First-principles data

| formula | symmetry | theory | magnetization M [μB per atom] |
|---|---|---|---|
| B4 Hf1 N1 Sc2 | R-3m, no. 166 | r²SCAN | 0.00 |
| As2 Cs6 Ni1 | Cmcm, no. 63 | r²SCAN | 0.00 |
| Al1 O1 Y1 | P4/nmm, no. 129 | r²SCAN | 0.00 |
| Ag3SnGe4P6 | I-42m | r²SCAN | 0.00 |
| Ge3 Si1 | P3m1, no. 156 | r²SCAN | 0.00 |
| Ba1 Ge2 Pt3 | P6/mmm, no. 191 | r²SCAN | 0.00 |
| B2 Gd1 Re1 | Pnma, no. 62 | r²SCAN+rVV10 | 1.75 |
| h-W2N3 | - | r²SCAN+rVV10 | 0.00 |